First-principles data

aluminum phosphide (space group F-43m), undissociated 60° dislocation, Burgers vector 1/2⟨110⟩, line along ⟨110⟩, glide plane (111), core structure: glide set, with a 5/7 ring and a single period, dipole array with cores 19 Å apart by r²SCAN (remark: not checked against measurements) -> dislocation line energy (core + elastic), average of the Al and P cores 1.146 eV/Å, prelogarithmic energy factor 0.482 eV/Å, dislocation excess volume per unit length (average of Al and P cores) 0.2 Å³/Å
BaTiO3 with the perovskite structure, (110) film at 0% biaxial strain, space group R3m by HSE06 on r2SCAN+rVV10 geometries (remark: not checked against measurements) -> calculated Eg 3.87 eV
an isolated pair of neutral He and O atoms, lowest electronic state found, classical scattering by the repulsive part of the potential, by centre-of-mass energy by scalar-relativistic Hartree-Fock (remark: not checked against measurements) -> elastic momentum-transfer cross section Qm at 100 eV 0.553 Å², elastic momentum-transfer cross section Qm at 300 eV 0.259 Å², elastic momentum-transfer cross section Qm at 1000 eV 0.0835 Å², elastic momentum-transfer cross section Qm at 3000 eV 0.0214 Å²
Σ31 (651)[-111] symmetric tilt grain boundary in fcc Al by r2SCAN + Landauer transport (remark: this method missed its lab check) -> ASR (area-specific resistance) 0.326 fΩ m², mean reflection coefficient for electrons 30.9 %, specific Landauer conductance (per unit area) 0.9481 ×10¹⁵ S/m²
bixbyite In2O3 (space group Ia-3), vacancy of In, on the In site with 6 O neighbours at a mean 2.19 Å, net spin 3 μB at charge +2 and 2 μB at charge +1 by HSE (remark: the same atoms are lower as another defect; the spin is unsure) -> (+2/+1) defect level above the top of the valence band 0.57 eV, (+2/+1) defect level below the bottom of the conduction band 2.04 eV
Ag (space group Fm-3m), free-standing 0.24 nm thick (111) film, 1 atomic layer, 300 K, current along [10-1] by r²SCAN (remark: not checked against measurements) -> ballistic conductance per unit width 3.03 G₀/nm, Sharvin conductance per unit cross section GSh/A 0.989 ×10¹⁵ S/m², area-normalized ballistic conductance relative to bulk 1.09, (σ/τ)/(σ/τ)_bulk at equal constant τ 1.14
W(110) (clean surface), full inhibitor layer of phenylphosphonic acid (bound by PhPO3H2 → PC6H6O3* + ½ H2), 1.48 nm² cell, 2.0 molecules per nm² by r2SCAN+rVV10 -> largest pinhole diameter after desorption of the least strongly bound molecule 6.1 Å, fractional surface coverage by the molecules' van der Waals spheres 0.90, D_max of the openings in the layer 2.0 Å, average adsorbate height above the surface (to the top atom of each molecule) 4.6 Å
lutetium monosilicide (space group Cmcm), stoichiometric crystal by PBEsol + transition-state theory with r2SCAN vibrations (remark: the same calculation in r2SCAN missed its lab check on diffusion in compounds; a lower path may exist) -> activation energy for net-transport (non-tracer) diffusion of whole formula units along the b axis at 300 °C 5.19 eV, lg(D∥b/(cm²/s)) for net, non-tracer transport of complete formula units, T = 100 °C -69.3, lg(D∥b/(cm²/s)) for net, non-tracer transport of complete formula units, T = 300 °C -44.8, lg(D∥b/(cm²/s)) for net, non-tracer transport of complete formula units, T = 400 °C -38.0